Calculated properties

compound; space group; theory; remark; result
CuRhZnSi; F-43m, cubic; r²SCAN-L; -; volume 13.0 Å³ per atom
TaWGe2Si2; Amm2, orthorhombic; HSE06; -; density of states within about 0.2 eV of the Fermi level 0.205 states/eV per atom
ZrTaTi2N4; I4/mmm, tetragonal; MACE-MPA-0 (machine-learned potential); -; lowest optical phonon at the zone centre (negative if imaginary) 71.95 cm⁻¹
BaIn4Bi2; C2/m; PET-OMAD-S (machine-learned potential); doubtful: it relaxed to a cell whose proportions differ from the given one's by over 8%; "shear modulus (Hill average) 14.09 GPa; Young's modulus (Hill average) 36.96 GPa; Poisson's ratio (Hill average) 0.312; longitudinal speed of sound in a polycrystal 2.551 km/s; transverse speed of sound in a polycrystal 1.334 km/s; elastic Debye temperature 142.4 K"
AlCuMg6; Amm2, orthorhombic; HSE06; doubtful; density of states within about 0.2 eV of the Fermi level 0.289 states/eV per atom
Ti5WC4Si2; P3m1, trigonal; r2SCAN; -; formation energy -0.84 eV per atom
MgCdSe2; Cm; optB88-vdW; doubtful: it includes the strain energy of another functional's geometry; formation energy -0.97 eV per atom
RbNCO; R3m, rhombohedral; PBEsol; -; volume 22.6 Å³ per atom